Simulation summary

Crystal; Space group; Case; Method; Remark; Result
orthorhombic NdNi4Cu(010) surface; Cmmm; -; the study of adsorption in HSE06+D4 (starting from r2SCAN's structures); -; O adsorption energy (HSE06+D4) -1.86 eV
orthorhombic Tb2Ni2Al; Immm; -; DFT (r2SCAN); -; "ρ_calc 8.25 g/cm3; signed distance to the hull of all other phases (positive above) -8 meV atom⁻¹; DOS at the Fermi level 0.57 per eV per atom"
trigonal MgBe2N2; P-3m1; -; r2SCAN+rVV10; -; bulk modulus 200 GPa
monoclinic Ni2VTe3(10-1) surface; P21/m; -; DFT (r2SCAN); -; work function φ 4.77 eV
hexagonal Hf6NiSb2; P-62m; -; DFT (r2SCAN); -; "ρ_calc 12.36 g/cm3; signed distance to the hull of all other phases (positive above) -67 meV atom⁻¹; cohesive energy (E_coh) 5.87 eV per atom; DOS at the Fermi level 0.54 per eV per atom"
tetragonal Fe3Co4; I4/mmm; -; r2SCAN, from the Fermi surface; -; directionally averaged Drude plasma energy 6.80 eV
monoclinic Ca2Fe7O11; C2/m; -; DFT (r2SCAN); -; magnetic moment per atom 0.00 Bohr magnetons per atom
BaBS3; P1; (111) surface; r2SCAN+rVV10; may be polar; E_surf 0.50 J/m²
monoclinic Mg3HgFe4P16O48; P2; -; r2SCAN+U; -; "G 37 GPa; Young's modulus 93 GPa"
uzonite (tetraarsenic pentasulfide); -; -; hybrid DFT (HSE06); -; theoretical smallest direct gap 2.79 eV
Hf4BN2; Cmcm; -; r2SCAN+rVV10; -; "elongation of the equilibrium crystal shape 1.03; flatness of the minimum-surface-energy crystal shape 1.01; fractional area of the dominant set of symmetry-equivalent faces on the Wulff polyhedron 34 %; mean specific surface energy of the Wulff polyhedron 2.497 J/m²; formation energy of a 5 nm nanoparticle -1.120 eV per atom; equilibrium crystal shape (ECS) sphericity Ψ 0.94"
SrMg3Ga; P21/m; (010) surface; DFT (r2SCAN); -; r2SCAN E_ad(CO) -1.34 eV